Formula	Symmetry	Functional	Mean plasma frequency [eV]
Cu3GeH	Pm-3m	r²SCAN+rVV10, from the Fermi surface	7.70
Zr4AsTe5	C2/m	r²SCAN+rVV10, from the Fermi surface	2.33
Ca3Au	Pnma	r²SCAN, from the Fermi surface	2.87
Mo3B	Cmcm	r²SCAN, from the Fermi surface	4.32